First-principles data

crystal  symmetry  system  theory  remark  result
Al3SbAs2  P3m1  shear strain of +2.25% between the [11-20] and [1-100] directions  DFT (PBE)  -  strain-induced change in total energy 1.547 meV per atom; shearing stress (τ) 0.855 GPa
W3MoGeSi7  Cm  +3.6% biaxial strain in the (001) plane  SevenNet-l3i5 (machine-learned potential)  -  strain-induced change in total energy 37.04 meV per atom; direction-averaged in-plane stress σip (positive for tension) 11.02 GPa
Ge3Si3N8  C2  +1.5% shear strain between [010] and [001]  PET-OMAD-S (machine-learned potential)  -  strain-induced change in total energy 1.271 meV per atom; shearing stress (τ) 2.593 GPa
ZnS  P63mc  -1% biaxial strain in the (0001) plane  Stillinger-Weber (force field)  -  strain-induced change in total energy 1.414 meV per atom; direction-averaged in-plane stress σip (positive for tension) -1.223 GPa
BaSrSb4O12  P2/m  uniaxial [100] strain of +1.5%  DFT (PBEsol)  -  strain-induced change in total energy 1.495 meV per atom; uniaxial stress (+ tensile, − compressive) 2.207 GPa
ordered In0.5Al0.5As  P3m1  +3.6% uniaxial deformation along [0001], cell otherwise fixed  optB88-vdW  doubtful: it includes the strain energy of another functional's geometry  strain-induced change in total energy -6.422 meV per atom
GeSSe  P3m1  uniaxial [1-100] strain of +1%  PBE+D3  -  strain-induced change in total energy 0.770 meV per atom; uniaxial stress (+ tensile, − compressive) 1.141 GPa
Mo3Mn3IrPt  Pm  (001) biaxial strain, ε∥ = +4.5%, ε⊥ = 0  PET-OMat-S (machine-learned potential)  -  strain-induced change in total energy 50.42 meV per atom; direction-averaged in-plane stress σip (positive for tension) 13.49 GPa
TiWO5  Amm2  (001) biaxial strain, ε∥ = +2.4%, ε⊥ = 0  DFT (PBE)  -  strain-induced change in total energy 24.18 meV per atom; direction-averaged in-plane stress σip (positive for tension) 11.81 GPa
MnFeGe4  I422  +2% biaxial strain in the (100) plane, other dimensions held  SevenNet-l3i5 (machine-learned potential)  -  strain-induced change in total energy 9.292 meV per atom; direction-averaged in-plane stress σip (positive for tension) 4.780 GPa
SnAl2  Immm  -1.6% biaxial strain in the (010) plane  DFT (PBE)  doubtful  strain-induced change in total energy 4.259 meV per atom
Cs2NaCoF6  R-3m  -0.5% biaxial strain parallel to (0001)  SevenNet-l3i5 (machine-learned potential)  -  strain-induced change in total energy 0.174 meV per atom; direction-averaged in-plane stress σip (positive for tension) -0.329 GPa
Tl2CdSnTe4  I-42m  uniaxial [110] strain of +0.75%  MACE-MPA-0 (machine-learned potential)  -  strain-induced change in total energy 0.137 meV per atom; uniaxial stress (+ tensile, − compressive) 0.165 GPa
V2HfTa2C5  Immm  -1.6% biaxial strain parallel to (010)  DFT (r2SCAN)  -  strain-induced change in total energy 12.99 meV per atom; direction-averaged in-plane stress σip (positive for tension) -12.88 GPa
Sn4C3Ge  P3m1  +0.75% biaxial strain parallel to (11-20)  PET-MAD-S 1.6 (machine-learned potential)  -  strain-induced change in total energy 1.262 meV per atom; direction-averaged in-plane stress σip (positive for tension) 1.450 GPa
alpha-quartz SiO2  P3221  +1.5% uniaxial strain along [0001]  MACE-MPA-0 (machine-learned potential)  -  strain-induced change in total energy 0.844 meV per atom; uniaxial stress (+ tensile, − compressive) 1.364 GPa
Sc2AlN3  C2/c  (100) biaxial strain, ε∥ = +1.5%, ε⊥ = 0  PET-MAD-S 1.6 (machine-learned potential)  -  strain-induced change in total energy 7.742 meV per atom; direction-averaged in-plane stress σip (positive for tension) 7.653 GPa
aluminium chloride  -  isolated sheet, strained +1% along both in-plane axes  DFT (PBEsol)  -  strain-induced change in total energy 1.268 meV per atom; mean normal membrane stress (tension positive) 0.516 N/m
IGZO  R3m  (0001) biaxial strain, ε∥ = +2%, ε⊥ = 0  DFT (PBEsol)  -  strain-induced change in total energy 10.17 meV per atom; direction-averaged in-plane stress σip (positive for tension) 6.996 GPa
PbSiGe2  Pmm2  +4.5% uniaxial strain along [100]  LAK  -  strain-induced change in total energy 14.85 meV per atom; uniaxial stress (+ tensile, − compressive) 3.712 GPa
rock-salt AgF  Fm-3m  -1.2% uniaxial strain along [001]  PET-MAD-S 1.6 (machine-learned potential)  -  strain-induced change in total energy 0.177 meV per atom; uniaxial stress (+ tensile, − compressive) -0.409 GPa
Nb5N6  P6_3/mcm  (10-10) biaxial strain, ε∥ = -2.4%, ε⊥ = 0  DFT (PBE)  doubtful  strain-induced change in total energy 28.44 meV per atom
Pt3ZnO6  Cmmm  +0.5% uniaxial strain along [100]  DFT (PBEsol)  -  strain-induced change in total energy 0.210 meV per atom; uniaxial stress (+ tensile, − compressive) 1.378 GPa
ordered Sn0.5Ge0.1Si0.4  Imm2  -2% biaxial strain parallel to (001)  PET-OMat-S (machine-learned potential)  -  strain-induced change in total energy 6.608 meV per atom; direction-averaged in-plane stress σip (positive for tension) -1.912 GPa
cubic STO  -  -1.5% biaxial strain parallel to (111)  rigid-ion Morse (force field)  -  strain-induced change in total energy 6.674 meV per atom; direction-averaged in-plane stress σip (positive for tension) -6.063 GPa
ordered Mg0.5Zn0.5O  P3m1  -1.2% biaxial strain parallel to (0001)  PET-OMat-S (machine-learned potential)  -  strain-induced change in total energy 2.812 meV per atom; direction-averaged in-plane stress σip (positive for tension) -3.024 GPa
vanadium(II) fluoride  P4_2/mnm  +1% biaxial strain parallel to (001)  MACE-MPA-0 (machine-learned potential)  -  strain-induced change in total energy 0.846 meV per atom; direction-averaged in-plane stress σip (positive for tension) 1.013 GPa
titania  P3_221  uniaxial [1-100] strain of +1.6%  GFN1-xTB (tight binding)  -  strain-induced change in total energy 0.636 meV per atom; uniaxial stress (+ tensile, − compressive) 0.764 GPa
ceria (cerium dioxide)  Fm-3m  +1% biaxial strain parallel to (001)  PBE+D3  -  strain-induced change in total energy 2.948 meV per atom; direction-averaged in-plane stress σip (positive for tension) 3.707 GPa
FeNi2Ge  P4/mmm  +1% biaxial strain parallel to (001)  DFT (r2SCAN)  not the ground state; doubtful  strain-induced change in total energy 1.628 meV per atom; direction-averaged in-plane stress σip (positive for tension) 2.264 GPa
MgZnGeO4  Imma  uniaxial [100] strain of +2%  MACE-MPA-0 (machine-learned potential)  -  strain-induced change in total energy 2.594 meV per atom; uniaxial stress (+ tensile, − compressive) 3.750 GPa
Ti2CN  P-3m1  +2.25% uniaxial deformation along [0001], cell otherwise fixed  MACE-MPA-0 (machine-learned potential)  -  strain-induced change in total energy 7.836 meV per atom; uniaxial stress (+ tensile, − compressive) 11.08 GPa